First-principles data

Task: estimate the HSE06 with spin-orbit coupling where it matters result for BiGaGe7O18 (space group P-1).
Answer: average electron effective mass 0.34 m_0